{"formula": "Cr2ZrS4", "sg": "C2/m", "xc": "DFT-LDA", "mean density of states in a window of roughly ±0.2 eV centred on E_F [states/eV per atom]": 0.463, "spin polarization P close to the Fermi level [%]": 4.48, "largest atomic spin magnetic moment [Bohr magnetons]": 2.760}